DFT results

| crystal | space group | case | functional | remark | zirconium-91 principal hyperfine coupling (smallest in magnitude) [MHz] | intermediate-magnitude principal value of the ⁹¹Zr hyperfine tensor [MHz] | ⁹¹Zr hyperfine interaction tensor eigenvalue of greatest magnitude [MHz] |
|---|---|---|---|---|---|---|---|
| monoclinic zirconia | P2₁/c, no. 14 | iridium dopant on a zirconium site (IrZr), charge +1, spin 1, about C1 symmetry, nucleus: Zr with 7 O at 2.04 to 2.27 Å, 3.21 Å from the atom with the most spin | HSE | hardly checked against measurements for such a metal; the ground state is unsure; the isotropic part is numerically unsure by about 3 MHz; the isotropic part lacks core polarization | -8.81 | -9.34 | -13.4 |